Calculated properties

Mn4FeGe (#8); r2SCAN; largest atom-resolved magnetic moment 3.37 μB; μ_0M_s 0.00 T; magnitude of the spin polarization at the Fermi level 0.00 %; energy gain of the FM state over the most stable alternative spin configuration -148 meV per magnetic atom
Ag2ZrTe3 (#12); r²SCAN+rVV10; modulus of rigidity (G) 18 GPa; Young's modulus of elasticity 47 GPa
PtIn (#12); revTPSS; computed electronic band gap 0.0 eV
GaTi6N3 (20-1) (#11); r2SCAN; surface energy 1.7 J m⁻²
Sr2SBr2 (#164); r²SCAN+rVV10; D_calc 3.77 g/cm3; energy above the lowest-energy combination of other phases 49 meV per atom; energy of cohesion 4.39 eV per atom
LaSi3N5 (P212121); r2SCAN; modulus of rigidity (G) 102 GPa; Young's modulus of elasticity 257 GPa [observed: Young's modulus 246 GPa (ceramic)]
Al2SnO5 (#63), Co_Sn defect; r²SCAN, against HSE06's band edges; defect donor level below the conduction band edge 3.84 eV; acceptor energy level E_A measured from the top of the valence band 2.14 eV; min(E_T − E_V, E_C − E_T) for the deepest defect level 2.14 eV
GdPdAl (#62), Vac_Pd⁰ defect; r2SCAN; net moment change per monovacancy (ΔM_vac) 0.26 μB
spinel tin nitride; r2SCAN; D_calc 7.42 g/cm3; energy of cohesion 4.05 eV per atom [observed: density 7.42 g/cm³ (γ, spinel)]
CaMn4Al8 (#139); r2SCAN; elongation ratio of the Wulff shape 1.04; flatness of the Wulff polyhedron 1; relative area of the most exposed facet family in the Wulff construction 26 %; Wulff-averaged surface energy 1.45 J m⁻²; 5 nm particle formation energy -0.113 eV per atom; sphericity of the Wulff shape 0.97
Sr2Ti6O13 (20-1) (#12); r²SCAN+U (remark: with the H2O split); adsorption energy E_ads of H2O on a surface metal or metalloid cation -1.60 eV; adsorption energy difference (H2O minus NH3) at a metal or metalloid cation site -0.26 eV
Rb3PbF6 (#14); HSE06; computed minimum direct band gap 1.44 eV
Mn2Al2B (#63); r2SCAN; formation enthalpy -0.3 eV per atom
Ti8BC7 (#212), ISPIN = 1; r2SCAN; D_calc 4.82 g/cm3; energy of cohesion 6.96 eV per atom; electronic DOS g(E_F) 0.206 per eV per atom
TiNb4Mo3 (Im-3m); r2SCAN; net magnetization 0.0 μ_B/atom
RbNd2CuS4 (130) (#63); r²SCAN+rVV10 (remark: may be polar); surface energy 0.8 J m⁻²
Y3MnB7 (Cmcm); r2SCAN; average volume per atom 11 Å³ per atom
Cu2RhO5 (100) (#15); r2SCAN; work function φ 6.4 eV
barium thorate (BaThO3) (#221); r2SCAN; electron density-of-states effective mass 0.95 m₀; valence-band DOS effective mass 3.33 m₀; minimum energy separation to the next conduction band for states near the CBM 0.00 eV; m*_e along the lightest axis 0.62 m₀; m*_e along the heaviest axis 0.62 m₀; energy of the lowest opposite-spin conduction state above the conduction band minimum 0.00 eV
double perovskite La2MgSnO6; r²SCAN, averaged at 300 K, over all directions; mean hole effective mass m_h* 1.89 m₀
arsenic monosulfide (AsS) (#60); r²SCAN+D4; formation enthalpy -0.1 eV per atom [observed: AsS (realgar (α), P21/c): formation enthalpy -36.4 kJ/mol (298 K)]
AgCuZnSnTe4 (110) (#82); r²SCAN+rVV10 (remark: may be polar); surface energy 0.5 J m⁻²
HgZn4S5 (#160); a search for surface states (r²SCAN+rVV10); computed intrusion of empty surface bands into the bulk gap 0.00 eV; computed extent of occupied surface states into the band gap 0.00 eV; computed energy range of the band gap covered by surface states 0.00 eV
Fe8Co2Si (#12); r2SCAN; average volume per atom 11 Å³ per atom
TiSnO4 (I41md); DD-r²SCANH with spin-orbit coupling; computed electronic band gap 3.9 eV
Hf3GaC (#63), P_i defect; r2SCAN (remark: with one C atom pushed out of its site, with the framework broken); binding energy for single-P insertion -1.05 eV
PbY2I2 (#166); r²SCAN+rVV10; net magnetization 0.0 μ_B/atom
Ca2Cu2HfS5 (#12); HSE06; formation enthalpy -1.5 eV per atom
aluminum arsenite (AlAsO3) (#148); the single-layer tool (HSE06, on r²SCAN+D4's structure); HSE06 energy gap of a single layer in vacuum 6.02 eV
AgCuHgGeTe4 (I-4), interstitial O; the study of a defect (r²SCAN, against HSE06's band edges); formation energy of the defect with the Fermi level at mid-gap, under growth conditions that favour it 1.63 eV; formation energy of the interstitial with the Fermi level at midgap, referenced to the pure element -1.08 eV
AgZn2InTe4 (#121); r²SCAN+rVV10; net magnetization 0.0 μ_B/atom
Mg2GaPN4 (#31); G₀W₀@r²SCAN; computed G₀W₀ quasiparticle band gap 4.67 eV